Mg₂NiO₃ (space group #12) by GW (G₀W₀@r2SCAN) -> theoretical electronic band gap 5.45 eV
BaPd₄SbAs₂ (space group #123) by DFT-r2SCAN -> theoretical electronic band gap 0.00 eV